Calculated properties

Calculations on the sublimation Al2(C6H11O)2Cl4(s) → Al2(C6H11O)2Cl4(g) (C6H11O has SMILES [O-]C1CCCCC1) (molecular crystal, space group P-1, 1 formula unit per primitive cell) with r²SCAN+rVV10//rev-vdW-DF2 (remark: the same calculation in rev-vdW-DF2 missed its lab check on differences between like compounds) yield an electronic sublimation energy (no vibrational corrections) of 144.7 kJ/mol and a sublimation enthalpy ΔH_sub at 298 K of 141.1 kJ/mol. Calculations on the reaction N(surface) + 3 HF(g) → 3 F(surface) + NH3(g) on formerly bare TiN(100) after exchanging 8.4 N per nm² for F at 3 F per N (0.71 nm² cell) with rev-vdW-DF2//r²SCAN+rVV10 (remark: not checked against measurements; a rebuilt layer, which a real surface needn't reach) yield a mean ΔE_rxn from zero up to this coverage of -2.77 eV and a coverage-averaged reaction energy, 5.6 nm⁻² → this coverage of -1.94 eV.